| compound | functional | remark | result |
|---|---|---|---|
| BH2N(CH3)2(a) → N(CH3)2(a) + BH2(a) on the molybdenum (321) surface | harmonic transition-state theory on RPBE//rev-vdW-DF2 | - | lg(k_fwd/s⁻¹) at 200 °C 5.5; lg(k_fwd/s⁻¹) at 300 °C 7.0; lg(k_fwd/s⁻¹) at 400 °C 8.0; log10 of the reverse reaction rate per site in s⁻¹ at unit coverages and 300 °C 0.1; log10 of the reactive sticking coefficient at 300 °C -0.1 |
| surface reaction CH3CH2OH(ads) + F(ads) → CH3CH2O(ads) + HF(ads) on Ru(0001) | harmonic transition-state theory on r2SCAN+rVV10//rev-vdW-DF2 | the same calculation in rev-vdW-DF2 missed its lab check on barriers; a lower minimum lies just before the saddle | log10 of the forward rate constant in s⁻¹ at 200 °C, per site at unit coverages 11.3; log10 of the forward rate constant in s⁻¹ at 300 °C, per site at unit coverages 11.6; log10 of the forward rate constant in s⁻¹ at 400 °C, per site at unit coverages 11.8 |